According to DFT-PBEsol, rutile-structured TiO2 with P-for-Ti and N-for-O substitutions (1 and 1, respectively, per 16-f.u. supercell) (lowest-energy configuration in the search, zero-stress geometry, symmetry Cm) (remark: not checked against measurements; the rutile cell is partly reconstructed; the rutile cell can't hold a distortion that may lower it) has a min. optical phonon freq. at Γ (48 atoms/cell, no NAC) of 73 cm^-1 and a highest optic-mode wavenumber at the Brillouin-zone centre (cell of 48 atoms, LO–TO splitting omitted) of 1117 cm^-1.
At the r2SCAN+rVV10 level, a neutral N atom on Ge's site in Cl-covered Ge(001)-2×1 (1.28 nm² cell) (remark: includes a rearrangement of the surface) shows an average N–host bond length for N in the second atomic layer of 1.95 Å, a mean N–host bond length in the third atomic layer (between the dimer rows) of 1.97 Å and an average length of the N–host bonds in the fourth atomic layer, in the trough between dimer rows of 1.97 Å.
At the HSE06+D3(BJ) level, an O vacancy with 2 N in place of 2 O beside it near the interface of amorphous HfO2 on monolayer MoS2 (1.1 Å into the amorphous HfO2 from interface 1) (remark: one site in one model; involves a charge at which two N have bonded as N2 or its anion; the defect moves or rebonds away from this site; includes a wider rearrangement of the stack; this method missed its lab check) shows a thermodynamic charge transition level ε(+6/+4) relative to the valence band maximum of monolayer MoS2 of 1.55 eV, a thermodynamic charge transition level ε(+4/+3) relative to the valence band maximum of monolayer MoS2 of 1.87 eV and a thermodynamic charge transition level ε(+3/0) relative to the valence band maximum of monolayer MoS2 of 1.91 eV.
At the DFT-HSE06 level, a Mo interstitial in gallium mononitride (GaN) (charge +1, spin 1/2, about C3v symmetry, nucleus: Ga with 4 N at 1.93 to 1.96 Å, 3.85 Å from the atom with the most spin, mean of 3 alike) shows a ⁶⁹Ga quadrupolar coupling constant CQ of 6.66 MHz, an EFG asymmetry parameter η of 0.31, an atomic spin population (Voronoi partitioning) of 0.002 electrons, a local s-channel spin population (PAW-sphere projection) of 0.001 electrons and a local p-channel spin population (PAW-sphere projection) of 0.001 electrons.
At the HSE06 on r2SCAN geometries level, an O atom (bonded to 3 Ga; 3.79 Å from the defect) at two interstitial H from a split H2 (charge 0; as one H on metal and a hydroxyl; the metals nearest to either H are In at 1.8 Å, Ga at 2.3 Å, In at 2.7 Å, In at 2.7 Å and In at 2.8 Å) in amorphous InGaO_x (In/Ga = 1/1) (remark: such values missed their lab check; a learned potential made the glass) shows a ¹⁷O quadrupole coupling constant (C_Q) of 6.34 MHz.
According to DFT-r2SCAN, an H atom (neighbours In at 1.85 Å (which has 4 O), In at 2.03 Å (5 O); nearest O at 2.43 and 2.44 Å) at an O vacancy holding one H (charge -1; as H on metal; the missing O was bonded to 4 In; nearest metals In at 1.8 Å, In at 1.9 Å, In at 2.1 Å, In at 2.8 Å and Ga at 3.7 Å) in amorphous In-Ga-Zn-O (In:Ga:Zn = 5:1:3) (remark: such values missed their lab check, which had only other elements; a learned potential made the glass; it may ionize in a larger cell; metals trap two of the electrons, and in HSE06 such forms are almost never as stable as charge +1) has a ²H quadrupole coupling C_Q (eQV_zz/h) of 0.045 MHz and an EFG asymmetry parameter η of 0.49.
At the DD-r2SCAN level, Al on Ge's site next to S on Ge's site in diamond-cubic Ge (space group Fd-3m) (net spin 1 μB at charge 0 and 0 μB at charge -1) (remark: it has rearranged away from the named sites; one vibration describes it poorly; such barriers missed their lab check, and real ones can be far lower) shows a ΔEb for electron capture, q = 0 (classical, from potential energy curves along the configuration coordinate) of 0.07 eV.
At the DFT-r2SCAN level, trimolybdenum silicide (Mo3Si) (space group Pm-3n, #223) (Cr3Si-type, uniaxial tension along [111], other stress components relaxed) shows a minimum Mo–Si distance at maximum stress among atoms that are neighbors in the unstrained crystal of 2.64 Å, a maximum Mo–Si bond length at peak stress (bonds as defined in the unstrained crystal) of 3.03 Å, a d_min(Mo–Mo) at peak stress (neighbor pairs of the unstrained lattice) of 2.54 Å and a length of the longest original Mo–Mo bond at the stress maximum of 2.54 Å.
According to DD-PBE0 on HSE06 geometries, a Ta substitutional on Al in sapphire (aluminum(III) oxide) (charge -1, spin 3/2, about C3 symmetry, nucleus: O with 4 Al at 1.85 to 2.00 Å, 3.23 Å from the atom with the most spin, mean of 3 alike) has an isotropic hyperfine parameter a for ¹⁷O of -1.83 MHz, a ¹⁷O anisotropic HFCC A_aniso (A∥ = A_iso + 2A_aniso) of -0.52 MHz, a ¹⁷O NQCC of 2.29 MHz and an atomic spin population (Voronoi partitioning) of 0.016 electrons.
At the DFT-HSE06 level, a Hg substitutional on Si in β-trisilicon tetranitride (charge 0, spin 1, about Cs symmetry, nucleus: N with 2 Si at 1.71 Å and 1 Hg at 2.16 Å, 3.15 Å from the atom with the most spin) shows a principal component of A(¹⁴N) with the smallest absolute value of -4.97 MHz, a nitrogen-14 hyperfine interaction tensor eigenvalue with the middle absolute value of -5.29 MHz, an A(¹⁴N) principal value (largest in magnitude) of 37.3 MHz and a core-polarization contribution to the ¹⁴N isotropic hyperfine coupling constant of -14.1 MHz.
According to DD-r2SCAN, a Co substitutional on Ti in anatase titanium(IV) oxide (space group I41/amd, #141) (total magnetic moment 3 μB for q = +2 and 2 μB for q = +1, metastable configuration at q = +2) (remark: the same atoms are lower as another defect) has an offset ΔQ of the potential energy curve minima for charge states +2 and +1 of 2.29 amu^½ Å and a maximum atomic displacement between charge states +2 and +1 of 0.18 Å.
At the DFT-HSE06 level, a Hf vacancy defect adjacent to a W substitutional on Hf in m-hafnium(IV) oxide (charge -1, spin 1/2, about C1 symmetry, nucleus: Hf with 7 O at 2.05 to 2.26 Å, 3.63 Å from the atom with the most spin) (remark: this charge is never the stable one) shows an atomic spin population (Voronoi partitioning) of 0.000 electrons.